Vanadium replacing La in hexagonal La2O3 in P-3m1, trigonal (charge 0, spin 1, about C3v symmetry, nucleus: La with 7 O at 2.36 to 2.75 Å, 3.93 Å from the atom with the most spin, mean of 6 alike) was studied in HSE06 (remark: hardly checked against measurements for such a metal; the isotropic part lacks core polarization), where its ¹³⁹La isotropic hyperfine coupling constant equals -1.76 MHz and its ¹³⁹La dipolar hyperfine term A_dip (A∥ = A_iso + 2A_dip) equals -0.21 MHz.